Computed values

We ran r2SCAN on Ge [Fd-3m] (in biaxial tension in (100), equal strains in the plane, free along its normal) and found that its through-thickness strain at 20% equibiaxial strain is -24.4 %. When InP [F-43m] ((111) biaxial tension, equal in-plane strains, zero out-of-plane normal stress) is calculated with r2SCAN, the through-thickness strain at 24% equibiaxial strain is -9.4 % and the through-thickness strain at 26% equibiaxial strain is -9.9 %.